First-principles data

formula & symmetry & case & theory & distance from strontium to the furthest atom in its first coordination sphere [Å] & change in cell volume [%] \\
\hline
BaSrMgAs₂ & Cmc2₁ & pressure: 0.5 GPa & r2SCAN meta-GGA & 3.349 & -1.248 \\